When the (10-10) surface plane of KLiBeF4 (P6_3) (LiBeF2 termination above F, from the bulk band edges) is calculated with DFT-r2SCAN, the electron affinity is 1.24 eV. We ran DFT-r2SCAN on the (100) surface plane of U4Tc7Si6 (Im-3m) (U4Tc2 termination above Si and, on the other side, Si termination above Tc5Si4) and found that its mean surface excess energy per unit area is 2.31 J/m^2 and its mean direction-averaged surface stress (tensile positive) is 3.0 N/m.